Calculated properties

crystal & space group & functional & result \\
\hline
Rh₃Sm & P6₃/mmc, hexagonal & r2SCAN & reflectance (450 nm) 59 %; reflectance (550 nm) 67 %; reflectance (633 nm) 67 %; reflectance (650 nm) 67 % \\
C₁₂H₂₅NO₅ & P1, triclinic & r2SCAN+rVV10 & calculated band gap 5.22 eV \\
Mn₂P₃O₁₀ & P2₁/m, monoclinic & r2SCAN+U & magnetisation 0.59 T \\
Yb₃P₂S₈ & P-3m1, trigonal & r2SCAN+rVV10 & plasma frequency 0.76 eV; rms Fermi velocity 1.17 ×10⁵ m/s; resistivity times mean free path 189 ×10⁻¹⁶ Ω m²; lowest plasma frequency 0.69 eV; highest plasma frequency 0.88 eV; resistivity times mean free path along best axis 181 ×10⁻¹⁶ Ω m² \\
FeMnZr & Pm, monoclinic & r2SCAN & plasma frequency 1.71 eV; rms Fermi velocity 1.70 ×10⁵ m/s; resistivity times mean free path 31.0 ×10⁻¹⁶ Ω m²; lowest plasma frequency 1.59 eV; highest plasma frequency 1.85 eV; resistivity times mean free path along best axis 27.2 ×10⁻¹⁶ Ω m² \\
Pd₃K₂S₄ & Fddd, orthorhombic & r2SCAN shifted to the HSE06 gap & refractive index at long wavelengths 2.56; electronic permittivity 6.58; refractive index at 589 nm 2.99; birefringence at long wavelengths 0.037; birefringence at 589 nm 0.368; onset of direct absorption at 1 per μm 2.30 eV \\
NiCu₂O₂ & C2/c, monoclinic & r2SCAN shifted to the HSE06 gap & refractive index at long wavelengths 2.59; electronic permittivity 6.71; refractive index at 589 nm 3.21; birefringence at long wavelengths 0.154; birefringence at 589 nm 0.994; onset of direct absorption at 1 per μm 2.02 eV \\
RaBeSiO4 & Cm & r2SCAN & electron mass (at 6° from c) 0.42 m_e; electron mass (at 6° from the normal to the bc plane) 0.45 m_e; electron mass (along b) 0.46 m_e \\
SmCsGeSe₄ & P2₁2₁2₁, orthorhombic & r2SCAN+rVV10 & electrons per atom (filled shells, Cs 5p) 6.0; band centre from the valence band top (filled shells, Cs 5p) -7.89 eV; electrons per atom (filled shells, Sm 5d) 1.8; electrons per atom (filled shells, Ge 4s) 1.2; band centre from the valence band top (filled shells, Ge 4s) -9.36 eV; electrons per atom (filled shells, Ge 4p) 2.3 \\
GaPO₄ & Cc, monoclinic & r2SCAN & elastic constant (C46) 1.5 GPa \\
VHfF₆ & C2/m, monoclinic & r2SCAN+U & nearest neighbours (Hf–F) 2.00 Å; nearest neighbours (V–F) 2.07 Å \\
Rh₆WTa & P4/mmm, tetragonal & r2SCAN & plasma frequency 5.21 eV; rms Fermi velocity 5.32 ×10⁵ m/s; resistivity times mean free path 10.2 ×10⁻¹⁶ Ω m²; lowest plasma frequency 4.93 eV; highest plasma frequency 5.34 eV; resistivity times mean free path along best axis 9.78 ×10⁻¹⁶ Ω m² \\
LiSrInF6 & P312 & r2SCAN with spin–orbit coupling & valence spin splitting 6 meV; conduction spin splitting 0.00 meV \\
C16H20Mo6N6NiO22 & P-1 & HSE06 & calculated least direct gap 3.38 eV \\
ordered LaPd₂Sb₁.₅As₀.₅ & P-4m2, tetragonal & r2SCAN & permittivity at 633 nm (ε1) 2.5; permittivity at 633 nm (ε2) 15 \\
Sn₃P₄O₁₄ & P-1, triclinic & r2SCAN+rVV10 & mean electron effective mass 2.00 electron masses \\